InGaPAs (Cm) by DFT-PBE => shortest distance from In to its first shell of neighbours 2.566 Å, longest distance from In to its first shell of neighbours 2.675 Å
InGaBSb3 (Cm) by DFT-PBE => shortest distance from In to its first shell of neighbours 2.773 Å, longest distance from In to its first shell of neighbours 2.864 Å
In5AlAs6 (Cm) by DFT-r2SCAN => shortest distance from In to its first shell of neighbours 2.615 Å, longest distance from In to its first shell of neighbours 2.682 Å
Ag5In4Sn (Cm) by DFT-r2SCAN => shortest distance from In to its first shell of neighbours 2.871 Å, longest distance from In to its first shell of neighbours 3.797 Å
In4As3Sb (Cm) by DFT-PBEsol => shortest distance from In to its first shell of neighbours 2.619 Å, longest distance from In to its first shell of neighbours 2.806 Å
Sc5AlIn2N8 (P2) by DFT-PBEsol => shortest distance from In to its first shell of neighbours 2.268 Å, longest distance from In to its first shell of neighbours 2.415 Å
In2PAs (Pm) by DFT-PBEsol => shortest distance from In to its first shell of neighbours 2.549 Å, longest distance from In to its first shell of neighbours 2.636 Å
InS (C2/m) by PBE+D3(BJ) => shortest distance from In to its first shell of neighbours 2.553 Å, longest distance from In to its first shell of neighbours 2.777 Å